| compound | system | method | remark | result |
|---|---|---|---|---|
| amorphous In2O3 | O atom (bonded to 4 In at 2.16 to 2.60 Å), defect-free, quenched sample 5 | r2SCAN | such values missed their lab check; a learned potential made the glass | quadrupole coupling C_Q of ¹⁷O -2.55 MHz; field-gradient asymmetry η 0.27 |
| substitutional Zn on an Hf site near the amorphous HfO$_{2}$/amorphous InGaZnO$_{4}$ interface | 0.5 Å into the amorphous HfO2 from interface 2, at a site bonded to 8 O, Fermi level at the VBM of amorphous InGaZnO4, against hcp Zn and hcp Hf | r2SCAN | one site in one model; includes a wider rearrangement of the stack; not converged with the cell's size; not checked against measurements | formation energy (charge +2) 8.53 eV; formation energy (charge +1) 8.94 eV |